Simulation summary

DFT-LDA predicts that a BaMg2O3(100) slab (#71) (7.1 Å thick layer) (remark: doubtful: it includes the strain energy of another functional's geometry) has a surface energy per unit area of 1.4 J m⁻².